First-principles data

Calculations on Ba2Bi5In2 in P4/mmm, #123 with r2SCAN+rVV10 yield an average atomic basin volume of barium from Bader analysis of 29.2 Å³, an average atomic basin volume of indium from Bader analysis of 29.1 Å³ and an average atomic basin volume of bismuth from Bader analysis of 37.1 Å³. Calculations on CsLiNp2Se4 in Cmcm, #63 with r2SCAN+rVV10 yield an average atomic basin volume of cesium from Bader analysis of 36.1 Å³, an average atomic basin volume of lithium from Bader analysis of 3.5 Å³, an average atomic basin volume of neptunium from Bader analysis of 22.8 Å³ and an average atomic basin volume of selenium from Bader analysis of 37.3 Å³. Calculations on MnNa2O8SrV2 in P21/c, #14 with r2SCAN+U yield an average atomic basin volume of sodium from Bader analysis of 8.5 Å³, an average atomic basin volume of strontium from Bader analysis of 16.9 Å³, an average atomic basin volume of manganese from Bader analysis of 9.6 Å³, an average atomic basin volume of vanadium from Bader analysis of 7.4 Å³ and an average atomic basin volume of oxygen from Bader analysis of 15.7 Å³. Calculations on Ca3Mg4Rh4 in Immm with DFT-r2SCAN yield an average atomic basin volume of calcium from Bader analysis of 14.3 Å³, an average atomic basin volume of magnesium from Bader analysis of 7.3 Å³ and an average atomic basin volume of rhodium from Bader analysis of 38.1 Å³. Calculations on HfIn2Sc in P4/mmm, #123 with DFT-r2SCAN yield an average atomic basin volume of scandium from Bader analysis of 13.9 Å³, an average atomic basin volume of hafnium from Bader analysis of 18.8 Å³ and an average atomic basin volume of indium from Bader analysis of 27.1 Å³. With DFT-r2SCAN, we obtain for Bi3In12Zn in P4/mmm, #123 an average atomic basin volume of zinc from Bader analysis of 20.8 Å³, an average atomic basin volume of indium from Bader analysis of 26.4 Å³ and an average atomic basin volume of bismuth from Bader analysis of 33.1 Å³. Calculations on B2Ti2V in P4/mbm, #127 with DFT-r2SCAN yield an average atomic basin volume of titanium from Bader analysis of 9.4 Å³, an average atomic basin volume of vanadium from Bader analysis of 12.7 Å³ and an average atomic basin volume of boron from Bader analysis of 12.4 Å³. With r2SCAN+rVV10, we obtain for CrMn3Se8 in R-3m, #166 an average atomic basin volume of manganese from Bader analysis of 10.1 Å³, an average atomic basin volume of chromium from Bader analysis of 10.2 Å³ and an average atomic basin volume of selenium from Bader analysis of 27.0 Å³.